Computed values

According to r2SCAN-D4//ωB97X-D3(BJ), the gas-phase proton-transfer reaction Ga(C2H5)3 + HI → Ga(C2H5)2I + C2H6 has an enthalpy of reaction at 298 K of -173.5 kJ mol⁻¹.

According to PW6B95-D3(BJ)//ωB97X-D3(BJ), the gas-phase insertion Pt(CH3)2(cod) + SiH2 → Pt(SiH2CH3)(CH3)(cod) (cod: 1,5-cyclooctadiene) (remark: the same calculation in ωB97M-V missed its lab check on transition metals' reaction enthalpies) has an enthalpy of reaction at 298 K of -322.3 kJ mol⁻¹.

At the rev-vdW-DF2//PBE0-D3(BJ) level, the gas-phase reaction cyclo[C(CCH)CHCHCHCHCH] → cyclo[C(CCH)CHCCHCHCH] + H shows a reaction enthalpy at 298 K of 465.2 kJ mol⁻¹.

According to r2SCAN-D4//ωB97X-D3(BJ), the gas-phase protolysis GaF3 + HCOOH → Ga(HCOO)F2 + HF has an enthalpy of reaction at 298 K of -49.7 kJ mol⁻¹.

According to r2SCAN-D4//ωB97X-D3(BJ), the ligand redistribution VCl4(g) + Al(CH3)3(g) → V(CH3)Cl3(g) + Al(CH3)2Cl(g) (remark: not checked against measurements) has an enthalpy of reaction at 298 K of -40.1 kJ mol⁻¹.

At the PBE0-D3(BJ) level, the gas-phase reaction TiCl4 + NH3 → TiCl3(NH2) + HCl (remark: not checked against measurements) shows a reaction enthalpy at 298 K of 61.8 kJ mol⁻¹ and a reaction entropy at 298 K and 1 bar of 28 J/(mol K).

At the r2SCAN-D4//ωB97X-D3(BJ) level, the gas-phase reaction Ru(C2H5)Cp(CO) + Si(OH)3(Si(OH)3) → Ru(Si(OH)3)2(C2H5)Cp(CO) (second reactant: a molecular model of an oxygen vacancy, which is an Si-Si bond; surface modeled: silica) (remark: not checked against measurements) shows an enthalpy of reaction at 298 K of -161.5 kJ mol⁻¹.

At the CCSD(T)//ωB97X-D3(BJ) level, the bimolecular gas-phase addition step H2 + OsO4 → OsO2(OH)2 (remark: not checked against measurements) shows an enthalpy of reaction at 298 K of -105.6 kJ mol⁻¹.

At the ωB97M-V//PBE0-D3(BJ) level, the gas-phase reaction ZnMe(iPr) → ZnHMe + propene (remark: not checked against measurements) shows a reaction enthalpy at 298 K of 78.1 kJ mol⁻¹, a ΔG_rxn at 298 K and 1 bar of 35 kJ mol⁻¹, a ΔG_rxn at 500 K and 1 bar of 4 kJ mol⁻¹ and a ΔG_rxn at 700 K and 1 bar of -27 kJ mol⁻¹.

According to optB88-vdW//PBE0-D3(BJ), the gas-phase reaction WF3 → WF2 + F (remark: spin-orbit coupling is treated only roughly; a ground state's spin is unsure) has a reaction enthalpy at 298 K of 548.8 kJ mol⁻¹.

At the r2SCAN+rVV10//PBE0-D3(BJ) level, the gas-phase reaction CH3CH(CH3)NCH2 → CH3CHNCH2 + CH3 (remark: not checked against measurements) shows a reaction enthalpy at 298 K of 270.0 kJ mol⁻¹.

According to RPBE//PBE0-D3(BJ), the gas-phase reaction Hacac → CH3C(O)CHCCH2 + H2O (Hacac: acetylacetone (enol)) (remark: not checked against measurements) has a reaction enthalpy at 298 K of 144.4 kJ mol⁻¹.